| Compound | Symmetry | Case | Theory | Remark | Result |
|---|---|---|---|---|---|
| C<sub>96</sub>H<sub>54</sub> model of a-C:H at 36 at% H | - | reaction C=C + HF → C(F)-CH of one molecule with one C=C bond, at one 1.32 Å bond picked as typical, with the attacked C bonded to 3 C, and the double bond's other C to 3 C at angles of 116° and 126° to the bond | r2SCAN+rVV10 | not checked against measurements; the glass is a bond-switching model | energy of the pre-reaction complex relative to the gas-phase molecule and the bare glass -0.56 eV |
| the second transition state in the aqueous cleavage of the Si-O bond of Si(CH3)-O at a corner of the cage Si4O6, whose other corners bear H (a cluster model of a low-k organosilicate) by H3PO4 | - | 3 further explicit waters, etchant at 1 mol/L, associative path; at this point: Si-O breaks and 2 H transfers | B3LYP-D4/C-PCM | - | length of the Si–O bond to the leaving group 1.931 Å; imaginary frequency (absolute value) 340 cm⁻¹ |
| breakdown of RuH(PF<sub>2</sub>)<sub>2</sub>(PF<sub>3</sub>)<sub>2</sub> already adsorbed on ruthenium (0001) into RuH(PF<sub>2</sub>)(PF<sub>3</sub>)<sub>2</sub>* and PF<sub>2</sub>* | - | - | harmonic transition-state theory on optB88-vdW//rev-vdW-DF2 | the same calculation in rev-vdW-DF2 missed its lab check on barriers; the saddle has no imaginary mode on a rigid slab; the path may not begin at the reactant's pose | log10 k<sub>b</sub> (s⁻¹ per site, unit coverages) at 300 °C 9.7 |
| elementary step AlH(CH₃)₂* + RuCl₄* → AlH(CH₃)₂Cl* + RuCl₃* on Al-terminated RuAl(100) | - | - | rev-vdW-DF2 | - | TS Ru···Cl distance (bond cleavage) 3.01 Å; Al-Cl bond length in the transition state (forming bond) 3.71 Å; magnitude of the TS imaginary frequency with the slab atoms held fixed 119 cm⁻¹; q<sub>Bader</sub>(ads) at the TS -3.40 e; ΔZPE‡ (forward) 0.00 eV |
| reaction SbOF(g) + e⁻ → SbO⁺(g) + F(g) + 2e⁻ | - | - | ωB97M-V//ωB97X-D3(BJ) | not checked against measurements | 0 K thermochemical limit for the reaction 12.79 eV |
| alpha-quartz SiO2 | P3221 | Sn on Si's site next to a vacancy of O, net spin 1 μB at charge +1 and 0 μB at charge 0 | DD-r2SCAN | one charge is never the lowest (negative U) | ΔQ (+1/0) 10.58 amu^½ Å; peak atomic displacement for the +1/0 charge-state pair 1.45 Å |
| Ruddlesden-Popper phase Sr<sub>3</sub>Hf<sub>2</sub>O<sub>7</sub> | - | (001) film at +2% biaxial strain, space group Cmc21 | r2SCAN+rVV10 | not checked against measurements | ⟨Sr–X⟩ bond length 2.657 Å; shortest nearest-neighbour bond length at Sr sites 2.409 Å; Sr effective coordination number 7.1; maximum deviation of strontium from its ideal crystallographic position 0.18 Å; ⟨Hf–X⟩ bond length 2.090 Å; shortest nearest-neighbour bond length at Hf sites 2.056 Å |
| H-terminated Si(111) with one H per top-layer Si atom | - | etch step (*Si)SiHF2 → *SiH + SiF2(g) (SiF2 leaving), 1.15 nm² cell | transition-state theory on RPBE//r2SCAN+rVV10 | r2SCAN+rVV10 missed its lab check on barriers | decimal logarithm of the rate constant for surmounting the barrier (s⁻¹) at T = 25 °C -22.9; decimal logarithm of the rate constant for surmounting the barrier (s⁻¹) at T = 250 °C -7.5; decimal logarithm of the rate constant for surmounting the barrier (s⁻¹) at T = 600 °C 0.7 |
| the gas-phase reaction Zr(nBu)Cl3 → ZrCl3 + nBu | - | - | a collision-limit estimate on CCSD(T)//PBE0-D3(BJ) | not checked against measurements | upper-limit estimate of log10(k<sub>∞</sub> / s⁻¹) at T = 200 °C -11.8; upper-limit estimate of log10(k<sub>∞</sub> / s⁻¹) at T = 300 °C -6.3; upper-limit estimate of log10(k<sub>∞</sub> / s⁻¹) at T = 400 °C -2.5 |
| a-InGaZnO<sub>4</sub> (cooled at 3 K/ps) with interstitial H | - | - | DD-PBE0 | a learned potential made the glass; not checked against measurements | σ<sub>sites</sub> of the minimum single-hop proton hopping barrier to another O, q = +1 0.22 eV |
| isolated system of one neutral nitrogen atom and one neutral lanthanum atom | - | lowest electronic state found, head-on collision, by centre-of-mass energy | scalar-relativistic LDA | not checked against measurements | minimum internuclear distance at a collision energy of 1 eV 1.330 Å; minimum internuclear distance at a collision energy of 3 eV 1.299 Å; minimum internuclear distance at a collision energy of 10 eV 1.220 Å; minimum internuclear distance at a collision energy of 30 eV 1.092 Å; minimum internuclear distance at a collision energy of 100 eV 0.894 Å; minimum internuclear distance at a collision energy of 300 eV 0.672 Å |
| rhombohedral Al<sub>5</sub>Mo | R-3c, #167 | r2SCAN structure | r2SCAN + SOC + Boltzmann transport with a constant mean free path | not checked against measurements | orbital MR (B ⊥ I, Bλ = 100 T nm, three-axis average) 1.8 %; orbital MR (B ⊥ I, Bλ = 1000 T nm, three-axis average) 33 %; orbital magnetoresistance with field parallel to current (average of three axes, B times mean free path = 100 T nm) 0.85 %; orbital magnetoresistance with field parallel to current (average of three axes, B times mean free path = 1000 T nm) 19 % |
| zinc-blende SiC | - | Ge substituting for C, neutral | HSE06 (partly with r2SCAN force constants) + T-matrix and Boltzmann transport | the same calculation in r2SCAN missed its lab check; may not be converged in the phonon mesh | n<sub>defect</sub> for a 10% reduction in κ<sub>L</sub> at 300 K 2.2e+18 cm^-3; n<sub>defect</sub> for a 50% reduction in κ<sub>L</sub> at 300 K 5.6e+19 cm^-3 |
| amorphous multicomponent oxide with In, Ga and Zn cations in a mole ratio of 3:1:2 | - | O atom (bonded to 1 In, 2 Ga and 1 Zn at 1.94 to 2.19 Å), defect-free, quenched sample 2 | r2SCAN with semicore states | such values missed their lab check; a learned potential made the glass | ¹⁷O quadrupole coupling C_Q (eQV_zz/h) -3.20 MHz |
| Sb substituting for Si at the coincidence interface of Si-terminated CoSi2(111) with β-Si3N4(0001) | - | one solute atom per 0.49 nm², matched at 4:1 surface cells, rotated by 0°, Si3N4 strained by -1.2% and -1.2% | DFT (PBEsol) | the same calculation in r2SCAN missed its lab check; an idealized interface, with no sites tried inside the Si3N4; the fracture surfaces are metastable | solute-induced change in the work of separation per solute atom in the Rice-Wang model, solute on the CoSi<sub>2</sub> side after fracture (negative = embrittling) -2.05 eV |
| CH3CH2C(O)CHCHCCH adsorbed on Mo(110) | - | - | detailed balance with unit sticking on RPBE//rev-vdW-DF2 | the same calculation in rev-vdW-DF2 missed its lab check on binding energies | log10 of the desorption rate constant in s⁻¹ at 200 °C -23.3; log10 of the desorption rate constant in s⁻¹ at 300 °C -15.6; log10 of the desorption rate constant in s⁻¹ at 400 °C -10.2 |